| formula | space group | theory | formation energy [eV/atom] |
|---|---|---|---|
| CaCu6Sn2 | P4/mmm | r²SCAN | -0.10 |
| C3H5F6FeN4O3P | P-1 | r2SCAN+rVV10 | -0.99 |
| La3Pd4 | Cmcm | r²SCAN | -0.84 |
| Al5HfRh6 | Cmmm | r²SCAN | -1.12 |
| CoHf4N2 | Cmcm | r²SCAN | -1.27 |
| Ba2Ga3In | Cm | r²SCAN | -0.55 |
| VMnGaC | P-3m1 | r²SCAN | -0.38 |
| F6NaNpTl | P-31c | r²SCAN | -3.29 |
| MgPd2Sn | P4/mmm | r²SCAN | -0.63 |
| CuIn | P6/mmm | r²SCAN | -0.06 |
| Ga2GeMgO6 | C2/c | r²SCAN | -2.10 |
| Ba2NpPdS6 | C2/m | r2SCAN+rVV10 | -1.61 |
| Ba4Cu2La2O9 | P-4n2 | r2SCAN+U | -2.70 |
| CFeHf3 | Cmcm | r²SCAN | -0.43 |
| CuGa2Te4 | I-42m | r2SCAN+rVV10 | -0.28 |
| NbPdPt6 | Fmmm | r²SCAN | -0.39 |
| Al9LaRh2 | I41/amd | r²SCAN | -0.64 |
| LiAg2Br2Cl | Cmc21 | r2SCAN+rVV10 | -0.92 |
| CO4Pu | P63/mmc | r2SCAN+U | -2.50 |
| YPt6Ge | P4/mmm | r²SCAN | -0.63 |
| Mo4Ta5Ti | P4/mmm | r²SCAN | -0.14 |
| H3RhY | Cmcm | r²SCAN | -0.70 |
| S3UY | Pnma | r²SCAN | -2.17 |
| F6Na2Pu | Immm | r²SCAN | -3.55 |
| Hg2IrK3O6 | C2/m | r²SCAN | -1.04 |
| Cu2InPt | P4/mmm | r²SCAN | -0.24 |
| In5ZnZr2 | Pbam | r²SCAN | -0.31 |
| BiFeO6Tl2 | C2/c | r2SCAN+U | -1.08 |
| La4Co3O10 | P21/c | r2SCAN+U | -2.76 |
| BiCeNa2Se4 | P2/m | r2SCAN+rVV10 | -1.40 |
| IrMgPtTi | F-43m | r²SCAN | -0.84 |
| Ir6Ti5Zr | Immm | r²SCAN | -0.95 |